Calculated properties

Q: What does r²SCAN+rVV10 give for (Dy, F) co-doped anatase TiO2 (1 Dy_Ti + 1 F_O in 8 f.u.) (lowest arrangement found, stress-free, space group Cm, the ideal anatase cell's axes a ≤ b) (remark: not checked against measurements; the anatase cell is probably only metastable; includes local shifts around the defects)?
A: The mean polar displacement of Ti along a is 0.012 Å, the mean polar displacement of Ti along b is 0.000 Å and the mean polar displacement of Ti along c is 0.054 Å.

Task: estimate the rev-vdW-DF2 result for the dissociation of adsorbed CH3NHCH into adsorbed CH3NHC and H on Ru(10-11) (remark: this method missed its lab check).
Answer: activation barrier from the adsorbed reactant 0.36 eV

Task: estimate the HSE06 (relaxed in HSE06) result for H interstitial in 2:1:1 (In:Ga:Zn) amorphous In-Ga-Zn oxide (171-atom sample no. 2, Fermi level at the conduction band minimum, against ½H2) (remark: a learned potential made the glass; not checked against measurements).
Answer: formation energy at the most stable site (charge +1) -1.03 eV, formation energy at the most stable site (charge -1, counting only the hydride at -1) 0.67 eV and formation energy at the most stable site (charge -1, as a hydroxyl beside two trapped electrons) -0.26 eV

Task: estimate the CCSD(T)//ωB97X-D3(BJ) result for the gas-phase dissociative electron attachment e⁻ + tBuCOOH → tBu⁻ + HOCO (parent molecule: pivalic acid) (remark: not checked against measurements).
Answer: thermochemical threshold energy at 0 K 3.92 eV

Q: What does CCSD(T)//ωB97X-D3(BJ) give for gaseous PBr3 (name: phosphorus tribromide)?
A: The vertical ionization energy is 9.87 eV.

Q: What does r²SCAN+rVV10//rev-vdW-DF2 give for the step MoBr2* + H* → MoBr* + HBr* on the Si-terminated (112) facet of the tetragonal phase of MoSi2 (remark: the same calculation in rev-vdW-DF2 missed its lab check)?
A: The activation barrier from the separately adsorbed reactants is 2.15 eV.

Task: estimate the transition-state theory on PBEsol result for a single Cu adatom at an A-type step on Cu(111) with 50% Co in the edge row, at every other site (remark: the same calculation in r2SCAN+rVV10 missed its lab check on barriers; the added element's arrangement is assumed).
Answer: rate per path of hopping on the terrace (25 °C) 9.6e+10 s⁻¹

Q: What does scalar-relativistic PBE0 give for an isolated system of one neutral magnesium atom and one neutral rhenium atom (lowest electronic state found, relative to the separate atoms) (remark: not checked against measurements; lacks spin-orbit coupling, which matters here)?
A: The interaction energy (1.5 Å apart) is 14.76 eV, the interaction energy (1.6 Å apart) is 10.18 eV, the interaction energy (1.8 Å apart) is 4.937 eV, the interaction energy (2 Å apart) is 2.475 eV, the interaction energy (2.2 Å apart) is 0.952 eV and the interaction energy (2.4 Å apart) is 0.285 eV.

Task: estimate the RPBE//rev-vdW-DF2 result for Ti(C5H5)Cl3(ad) + AlCl2(ad) → Ti(C5H5)Cl2(ad) + AlCl3(ad) on Al3Ti(110) (Al-terminated) (remark: this method puts whole depositions too far uphill).
Answer: reaction energy (each species adsorbed separately) -0.57 eV

Q: What does ωB97M-V//ωB97X-D3(BJ) give for gaseous W(OH)3 (name: trihydroxotungsten) (remark: a ground state's spin is unsure)?
A: The electronic energy of the doublet relative to the quartet is 0.00 eV.

Task: estimate the HSE06 result for antisite silicon on the nitrogen sublattice neighboring a vacant nitrogen site in beta-silicon nitride (charge -1, spin 1/2, on the N site with 3 Si at a mean 1.74 Å and the N site with 3 Si at a mean 1.74 Å, about C1 symmetry, nucleus: N with 3 Si at 1.72 to 1.77 Å, 1.77 Å from the atom with the most spin) (remark: this charge is never the stable one).
Answer: net p spin on the atom (in its PAW sphere) 0.040 electrons

Task: estimate the scalar-relativistic CCSD(T) result for an isolated pair of neutral Cr and Ge atoms (lowest electronic state found, relative to the separate atoms) (remark: not checked against measurements).
Answer: interaction energy (0.6 Å apart) 679.6 eV, interaction energy (0.7 Å apart) 404.7 eV, interaction energy (0.8 Å apart) 253.2 eV, interaction energy (0.9 Å apart) 159.7 eV, interaction energy (1 Å apart) 100.8 eV and interaction energy (1.1 Å apart) 64.09 eV